Calculated properties

KAgO2 (potassium silver oxide) [C2/c, monoclinic] | r2SCANh | calculated direct band gap 2.725 eV
ordered AlClI0.5Br1.5 [P1, triclinic] | PBEsol+D3 (remark: doubtful: it includes the strain energy of another functional's geometry) | AlClBr2–AlClI2 mixing energy (P1 endmembers as reference) 6.638 meV atom⁻¹
Mg3ZnNi2In3 [P-62m] | r2SCAN+rVV10 | density of electronic states g(E) within roughly 0.2 eV on either side of the Fermi level 0.234 states/eV per atom
Al3Ge (aluminum germanide) [Fm-3m, cubic] | vdW-DF-cx (remark: doubtful: the k-mesh, or the interpolation on it, may be too coarse) | density of electronic states g(E) within roughly 0.2 eV on either side of the Fermi level 0.392 states/eV per atom | average Fermi velocity 12.11 10⁵ m/s
Pb4Ta2O9 (lead tantalum oxide) [P63/m, hexagonal] | PBEsol | wavenumber of the lowest-lying optical phonon at the Brillouin zone centre (negative if imaginary) -38.80 cm^-1 | average high-frequency dielectric constant 5.955 | static refractive index n(0) averaged over directions 2.440 | birefringence Δn (n_e − n_o) -0.301
ordered PbS0.5Se0.5 [C2/m, monoclinic], biaxially strained by -3% in the (001) plane | PET-OMAD-S (machine-learned potential) | wavenumber of the lowest-lying optical phonon at the Brillouin zone centre (negative if imaginary) 41.95 cm^-1
Cr-Mn-In compound Cr3MnIn2 [P4mm, tetragonal] | r2SCAN (remark: doubtful) | enthalpy of formation 0.06 eV/atom
BaSrAg2PAs [Imm2] | PBEsol | G_H 34.39 GPa | VRH Young's modulus 85.94 GPa | maximum phonon frequency at Γ (simulation cell) 264.5 cm^-1 | Sr2Ag2PAs–Ba2Ag2PAs mixing energy (P-6m2 endmembers as reference) 8.379 meV atom⁻¹ | polycrystalline Poisson's ratio ν (Hill average) 0.249 | longitudinal wave velocity of the polycrystalline aggregate 4.097 km s⁻¹